Computed values

[r²SCAN shifted to the HSE06 gap] m-lanthanum vanadate: n (E ∥ b, λ = 589 nm) = 2.07, index of refraction at 589 nm for light polarized perpendicular to the ab-plane = 2.08, refractive index for 589 nm light polarised parallel to the a-axis = 2.19
[r²SCAN+U shifted to the HSE06 gap] nickel iron tantalum oxide (NiFeTa4O12) (space group Cmmm): refractive index for 589 nm light polarised parallel to the a-axis = 2.28, n (E ∥ b, λ = 589 nm) = 2.32, nc(589 nm) = 2.39